First-principles data

With HSE06 hybrid DFT, we obtain for the point defect Pd_Pb in ordered PbZr0.5Ti0.5O3 in R3m, #160 (on the 3a site with 9 O neighbours at a mean 2.77 Å) (remark: a lower state may be missing) an E_ZPL (hole capture, initial charge -1) of 2.39 eV, a Franck–Condon shift for hole capture at charge -1 of 1.40 eV, a mean energy of the phonons coupled to hole capture by a centre of charge -1 of 52 meV, a classical activation barrier to radiationless hole capture at a centre of charge -1 of 0.17 eV, a photoluminescence peak energy for radiative recombination of a valence-band hole with the defect in charge state -1 of 0.99 eV and a PL band width W(300 K) for hole capture by the -1 state of 0.73 eV.
Calculations on the point defect As_Se in ordered Mg0.25Zn0.75Se in P-43m, #215 (an ordered alloy) with r2SCAN with HSE06 band edges (remark: this method missed its lab check on levels) yield a zero-phonon transition energy for electron capture by the q = 0 defect of 1.67 eV, a Franck-Condon shift d_FC for capture of an electron by a center of charge 0 of 0.38 eV, a mean phonon energy ħω for electron capture at q = 0 of 28 meV, a lower limit of the Huang-Rhys parameter for electron capture at q = 0 of 13.6, a classical NMP barrier (e⁻ capture, initial charge state 0) of 1.09 eV and an emission linewidth at 300 K for electron capture by the 0 charge state of 0.35 eV.